r²SCAN with spin–orbit coupling predicts that n-type carriers in LaO(NO3) [Pcca] (remark: The electrons are so heavy that they may hop rather than move in bands, which the calculation assumes) has a thermopower at 600 K for a doping level of 1e+18 cm⁻³ of -823 μV/K, a thermopower at 600 K for a doping level of 1e+19 cm⁻³ of -624 μV/K, a thermopower at 600 K for a doping level of 1e+20 cm⁻³ of -426 μV/K and a thermopower at 600 K for a doping level of 1e+21 cm⁻³ of -226 μV/K.